Simulation summary

compound; case; theory; remark; result
zinc-blende GaAs; As_{Ga}-B_{Ga} complex, charge +2, atom: Ga with 4 As at 2.43 to 2.50 Å, 3.9 Å from the defect; r²SCAN ΔSCF; "such values missed their lab check, which had only other elements; one k-point can split like atoms by about 0.3 eV"; "Ga 2p XPS chemical shift relative to the defect-free host 0.51 eV; initial-state contribution to the Ga 2p core-level shift relative to the perfect crystal 0.53 eV; screening contribution to the Ga 2p binding-energy shift with respect to the pristine crystal -0.02 eV"
fully strained Al0.25Ga0.75N on (0001) GaN; "Ga atom (bonded to 3 N at 1.94 Å; 2.0 Å from the defect's centre; 6.1 Å into the Al0.25Ga0.75N from the interface at the N face (000-1) of GaN) at an N vacancy (charge +1; 6.1 Å into the Al0.25Ga0.75N from the interface at the Ga face (0001) of GaN) in a stack"; r²SCAN ΔSCF on HSE06 geometries; "atoms' shifts narrowly missed their lab check; one small model of the interface; the alloy is an ordered stand-in; includes this model's interface dipole"; Ga 2p core-level shift relative to the mean binding energy inside defect-free GaN 0.59 eV
gallium zinc oxide (amorphous, 1 Ga per 1 Zn); "Ga atom (neighbours O at 1.84, 1.89 and 1.90 Å; H at 1.55 Å; nearest metal Ga at 2.90 Å; 1.55 Å from the defect) at an O vacancy holding one H (charge +1; as H on metal; the missing O was bonded to 3 Ga; nearest metals Ga at 1.9 Å, Ga at 2.4 Å, Ga at 2.8 Å, Zn at 2.9 Å and Zn at 3.4 Å)"; r²SCAN ΔSCF; "not checked against measurements; a learned potential made the glass; without the cell's charged background, about 0.2 eV higher per unit of positive charge"; Ga 2p binding energy relative to the average for gallium in the defect-free film -0.18 eV
indium gallium oxide (amorphous, 1 In per 5 Ga); "Ga atom (neighbours O at 1.90, 1.93, 1.94 and 1.99 Å; H at 1.67 Å; nearest metal Ga at 2.94 Å; 1.67 Å from the defect) at an O vacancy holding two H (charge 0; as two H on metals; the missing O was bonded to 3 Ga; nearest metals Ga at 2.0 Å, Ga at 2.1 Å, Ga at 2.5 Å, Ga at 3.4 Å and In at 3.5 Å)"; HSE06 ΔSCF on r²SCAN geometries; "not checked against measurements; a learned potential made the glass"; Ga 2p binding energy relative to the average for gallium in the defect-free film 0.26 eV
amorphous In-Ga-Zn oxide (In:Ga:Zn = 4:1:1); "Ga atom (neighbours O at 1.91, 1.94, 2.01 and 2.08 Å; H at 1.55 Å; nearest metal In at 3.04 Å; 1.55 Å from the defect) at interstitial H (charge -1; as H on metal; nearest metals Ga at 1.6 Å, In at 2.8 Å, In at 3.1 Å, In at 3.3 Å and Ga at 3.3 Å)"; r²SCAN ΔSCF; "not checked against measurements; a learned potential made the glass; usually not the lowest form at this charge; without the cell's charged background, about 0.2 eV higher per unit of positive charge"; Ga 2p binding energy relative to the average for gallium in the defect-free film -0.70 eV
amorphous indium gallium zinc oxide with an atomic ratio of In:Ga:Zn = 1:4:1; "Ga atom (neighbours O at 1.84, 1.84, 1.85 and 1.86 Å; nearest metal Zn at 3.02 Å; 2.39 Å from the defect) at interstitial H (charge +1; as a hydroxyl; nearest metals Ga at 2.4 Å, Zn at 2.5 Å, Ga at 3.1 Å, Ga at 3.2 Å and Ga at 3.3 Å)"; LAK ΔSCF on r²SCAN geometries; "not checked against measurements; a learned potential made the glass; includes a lasting rearrangement of the glass; without the cell's charged background, about 0.2 eV higher per unit of positive charge"; Ga 2p binding energy relative to the average for gallium in the defect-free film 0.49 eV
SiO2 on the polar faces of GaN; "Ga atom (bonded to 1 F at 1.77 Å and 3 N at 1.93 to 1.96 Å; bonded to the added F; 0.8 Å into the GaN from the interface at the Ga face (0001) of GaN) at an O vacancy with added 2 F (charge 0; 0.9 Å into the amorphous SiO2 from the interface at the Ga face (0001) of GaN) in a stack"; HSE06 ΔSCF; "atoms' shifts narrowly missed their lab check; one small model of the interface"; XPS binding-energy shift of Ga 2p from the same atom's defect-free value -0.77 eV
non-crystalline InGaZnO4; "nearest metal to an H on metal at an O vacancy holding one H (charge -1; with two electrons trapped on metals)"; LAK ΔSCF on r²SCAN geometries; "not checked against measurements; a learned potential made the glass; without the cell's charged background, about 0.2 eV higher per unit of positive charge; most sites may ionize in a larger cell; some sites aren't minima in HSE06; some sites include a lasting rearrangement of the glass; most sites are probably less stable than at charge +1"; "Ga 2p BE shift vs. the defect-free film's Ga mean (average of 24 Ga sites) -0.20 eV; Ga 2p binding energy minus its mean value in the defect-free film (minimum over 24 Ga sites) -0.67 eV; Ga 2p core-level shift (CLS) from the mean Ga 2p BE of the defect-free film, maximum across the 24 sites that are Ga 0.26 eV; Ga 2p core-level shift (CLS) from the mean Ga 2p binding energy of the defect-free film, averaged over the 13 sites with 3 O and 1 H nearest neighbours -0.17 eV; Ga 2p core-level shift (CLS) from the mean Ga 2p binding energy of the defect-free film, averaged over the 10 sites with 4 O and 1 H nearest neighbours -0.21 eV"
amorphous indium gallium zinc oxide with an atomic ratio of In:Ga:Zn = 1:3:6; "Ga atom (neighbours O at 1.80, 1.86 and 1.92 Å; H at 1.62 Å; nearest metal Zn at 2.89 Å; 1.6 Å from the defect) at an O vacancy holding two H (charge +2; as one H on metal and a hydroxyl; the missing O was bonded to 1 Ga and 3 Zn; nearest metals Ga at 1.6 Å, Zn at 2.1 Å, Zn at 2.1 Å, Zn at 2.6 Å and In at 3.4 Å)"; r²SCAN ΔSCF; "not checked against measurements; a learned potential made the glass; without the cell's charged background, about 0.2 eV higher per unit of positive charge"; Ga 2p binding energy relative to the average for gallium in the defect-free film 0.60 eV
gallium zinc oxide (amorphous, 5 Ga per 1 Zn); "Ga atom (with a share of the trapped electrons; neighbours O at 1.87, 1.89 and 1.95 Å; nearest metal Ga at 2.39 Å; 4.68 Å from the defect) at interstitial H (charge -1; as a hydroxyl; nearest metals Ga at 2.4 Å, Zn at 2.5 Å, Zn at 2.5 Å, Ga at 2.6 Å and Ga at 2.7 Å)"; LAK ΔSCF on r²SCAN geometries; "not checked against measurements; a learned potential made the glass; metals trap two of the electrons; includes a lasting rearrangement of the glass; without the cell's charged background, about 0.2 eV higher per unit of positive charge"; Ga 2p binding energy relative to the average for gallium in the defect-free film -0.28 eV
amorphous indium gallium zinc oxide with an atomic ratio of In:Ga:Zn = 2:3:1; "Ga atom (neighbours O at 1.86, 1.91, 1.94 and 2.26 Å; H at 1.68 Å; nearest metal Zn at 3.02 Å; 1.68 Å from the defect) at an O vacancy with one H 5.5 Å away (charge +1; as H on metal; the missing O was bonded to 1 In and 2 Ga; the metals nearest to the vacant site are Ga at 1.8 Å, Ga at 2.1 Å, In at 2.3 Å, Ga at 2.8 Å and Ga at 3.3 Å)"; HSE06 ΔSCF on r²SCAN geometries; "not checked against measurements; a learned potential made the glass; without the cell's charged background, about 0.2 eV higher per unit of positive charge"; Ga 2p binding energy relative to the average for gallium in the defect-free film 0.40 eV
gallium zinc oxide (amorphous, 2 Ga per 1 Zn); "Ga atom (with a share of the trapped electrons; neighbours O at 1.88, 1.88 and 1.89 Å; nearest metal Ga at 2.39 Å; 1.35 Å from the defect) at an O vacancy (charge 0; the missing O was bonded to 3 Ga; nearest metals Ga at 1.4 Å, Ga at 1.9 Å, Ga at 2.7 Å, Zn at 3.2 Å and Ga at 3.5 Å)"; LAK ΔSCF on r²SCAN geometries; "not checked against measurements; a learned potential made the glass"; Ga 2p binding energy relative to the average for gallium in the defect-free film -0.73 eV